amorphous TiO2 with 4.1 OH per nm², dicarbonyl(methylcyclopentadienyl)(nitrosyl)molybdenum adsorbed, 1.46 nm² cell, gas at 10 Pa by transition-state theory on HSE06-D3(BJ)//r2SCAN+rVV10 (remark: not checked against measurements; one patch of a glass that a learned potential made) => log10 of the equilibrium fractional coverage by the intact molecule at 250 °C, ignoring reactions -3.5
amorphous Al2O3 with 7.2 OH/nm², WF6 adsorbed on a full inhibitor layer of acetic acid (bound by AcOH + OH* → C2H3O2* + H2O; 5.4 per nm²), 1.11 nm² cell, gas at 10 Pa by transition-state theory on ωB97M-V//r2SCAN+rVV10 (remark: not checked against measurements; one patch of a glass that a learned potential made; the reference layer relaxed to a lower form; the slab has a lower form; with estimated vibrations) => log10 of the equilibrium fractional coverage by the intact molecule at 400 °C, ignoring reactions -10.7
amorphous Si3N4, surface groups: 4.3 NH2/nm² + 4.3 NH/nm², RuO4 adsorbed on a full inhibitor layer of butyltrihydroxysilane (bound by Si(nBu)(OH)3 + NH2* → SiC4H11O3* + NH3; 3.4 per nm²), less one molecule per cell,, 1.16 nm² cell, gas at 10 Pa by transition-state theory on r2SCAN+rVV10 (remark: not checked against measurements; one patch of a glass that a learned potential made; the reference layer relaxed to a lower form; the slab has a lower form; with estimated vibrations) => log10 of the equilibrium fractional coverage by the intact molecule at 250 °C, ignoring reactions -4.2
amorphous SiO2 with 4.1 OH/nm², tricarbonyl(trimethylenemethane)ruthenium adsorbed on a full inhibitor layer of butylphosphonic acid (bound by BuPO3H2 + OH* → PC4H10O3* + H2O; 3.4 per nm²), 1.45 nm² cell, gas at 10 Pa by transition-state theory on optB88-vdW//r2SCAN+rVV10 (remark: not checked against measurements; one patch of a glass that a learned potential made; the slab has a lower form; with estimated vibrations) => log10 of the equilibrium fractional coverage by the intact molecule at 250 °C, ignoring reactions -6.2
bare Ru(0001) slab, bis(ethylcyclopentadienyl)ruthenium adsorbed on a full inhibitor layer of ethanethiol (bound by EtSH → C2H5S* + ½ H2; 6.3 per nm²), less one molecule per cell,, 1.57 nm² cell, gas at 10 Pa by transition-state theory on r2SCAN+rVV10 (remark: not checked against measurements; with estimated vibrations) => log10 of the equilibrium fractional coverage by the intact molecule at 250 °C, ignoring reactions -8.9
bare Cu(111) slab, imidazole adsorbed, 0.88 nm² cell, gas at 10 Pa by transition-state theory on optB88-vdW//r2SCAN+rVV10 (remark: not checked against measurements) => log10 of the equilibrium fractional coverage by the intact molecule at 250 °C, ignoring reactions -4.8
AlN(0001) surface (3/4 ML NH2 + 1/4 ML NH3 atop Al) bearing N-MoCl4* formed from N-H* and MoCl5 with release of HCl, H2 adsorbed, 1.00 nm² cell, gas at 10 Pa by transition-state theory on HSE06-D3(BJ)//r2SCAN+rVV10 (remark: not checked against measurements; the polar slab has an unscreened field; the precursor's own reaction is doubtful) => log10 of the equilibrium fractional coverage by the intact molecule at 250 °C, ignoring reactions -7.6
W(110), with half a layer of O in threefold hollows (2×1), aniline adsorbed, 1.13 nm² cell, gas at 10 Pa by transition-state theory on optB88-vdW//r2SCAN+rVV10 (remark: not checked against measurements) => log10 of the equilibrium fractional coverage by the intact molecule at 250 °C, ignoring reactions -2.3
amorphous HfO2 with 6.7 OH/nm², bis(ethylcyclopentadienyl)ruthenium adsorbed on a full inhibitor layer of butanethiol (bound by BuSH + OH* → C4H9S* + H2O; 3.3 per nm²), less one molecule per cell,, 1.19 nm² cell, gas at 10 Pa by transition-state theory on ωB97M-V//r2SCAN+rVV10 (remark: not checked against measurements; one patch of a glass that a learned potential made; with estimated vibrations) => log10 of the equilibrium fractional coverage by the intact molecule at 250 °C, ignoring reactions -3.7
bare Mo(110) slab, MoOCl4 adsorbed on a full inhibitor layer of butanethiol (bound by BuSH → C4H9S* + ½ H2; 5.9 per nm²), less one molecule per cell,, 1.54 nm² cell, gas at 10 Pa by transition-state theory on rev-vdW-DF2//r2SCAN+rVV10 (remark: not checked against measurements; its electronic state is in doubt; the inhibitors move aside, over an unknown barrier; with estimated vibrations) => log10 of the equilibrium fractional coverage by the intact molecule at 400 °C, ignoring reactions 0.0
amorphous MoO3 surface bearing 4.1 OH groups per square nanometer, a model of the native oxide on Mo metal, MoCl5 adsorbed on a full inhibitor layer of butanethiol (bound by BuSH + OH* → C4H9S* + H2O; 4.1 per nm²), 1.46 nm² cell, gas at 10 Pa by transition-state theory on rev-vdW-DF2//r2SCAN+rVV10 (remark: not checked against measurements; one patch of a glass that a learned potential made; with estimated vibrations) => log10 of the equilibrium fractional coverage by the intact molecule at 400 °C, ignoring reactions -8.4
TiN (100), bare, RuO4 adsorbed on a full inhibitor layer of pivalic acid (bound by tBuCOOH → C5H9O2* + ½ H2; 3.9 per nm²), 1.78 nm² cell, gas at 10 Pa by transition-state theory on r2SCAN+rVV10 (remark: not checked against measurements; each molecule is taken to wait as the bound ion; its electronic state is in doubt; the adsorbed precursor is ionized, so this holds only at about one per cell; the reference layer relaxed to a lower form; with estimated vibrations) => log10 of the equilibrium fractional coverage by the intact molecule at 250 °C, ignoring reactions -1.7
bare C54-TiSi2(001), MoO2Cl2 adsorbed on a full inhibitor layer of aniline (bound by aniline → C6H6N* + H*; 4.5 per nm²), less one molecule per cell,, 1.57 nm² cell, gas at 10 Pa by transition-state theory on optB88-vdW//r2SCAN+rVV10 (remark: not checked against measurements; the slab has a lower form; with estimated vibrations) => log10 of the equilibrium fractional coverage by the intact molecule at 400 °C, ignoring reactions -6.5
hydroxylated m-ZrO2(-111) slab carrying 4.5 bridging OH per nm², MoO2Cl2 adsorbed on a full inhibitor layer of trimethoxy(propyl)silane (bound by Si(nPr)(OMe)3 + H* → SiC5H13O2* + CH4O; 2.3 per nm²), less one molecule per cell,, 1.33 nm² cell, gas at 10 Pa by transition-state theory on r2SCAN+rVV10 (remark: not checked against measurements; with estimated vibrations) => log10 of the equilibrium fractional coverage by the intact molecule at 400 °C, ignoring reactions 0.0
amorphous Si2N2O (1.7 NH2/nm², 3.4 OH/nm², 3.4 NH/nm²), Si2H6 adsorbed, 1.18 nm² cell, gas at 10 Pa by transition-state theory on HSE06-D3(BJ)//r2SCAN+rVV10 (remark: not checked against measurements; one patch of a glass that a learned potential made; the slab has a lower form) => log10 of the equilibrium fractional coverage by the intact molecule at 250 °C, ignoring reactions -6.6